[LDA] Li2Ta2SeTe3 (P3m1): electron effective mass = 0.41 mₑ
[HISS] C4H8N2O2Se (P-1), at 4.5 GPa: theoretical lowest direct band-gap energy E_dir = 3.543 eV, m_h* (harmonic average over directions) = 2.329 mₑ